Calculated properties

| Compound | Symmetry | Theory | Polycrystalline shear modulus in the Voigt-Reuss-Hill approximation [GPa] | Aggregate Young's modulus Y (VRH) [GPa] | Maximum phonon frequency at Γ (simulation cell) [cm^-1] | ν (Hill average) | Polycrystalline longitudinal sound velocity [km/s] | Polycrystalline transverse sound velocity [km/s] |
|---|---|---|---|---|---|---|---|---|
| Sr2Sb2O2Te3 | C2/m | MACE-MPA-0+D3(BJ) (machine-learned potential) | 22.16 | 55.84 | 575.5 | 0.260 | 3.419 | 1.947 |